rev-vdW-DF2 gives Mo(NMe2)4 adsorbed on Ru(0001), with a quarter layer of O in hcp hollows (2×2) (molecular adsorbate, areal density 0.99 nm⁻²) (remark: partly dissociated, with a bond stretched by over 18%) a shortest Mo_ads–Ru_surf bond distance of 2.50 angstrom.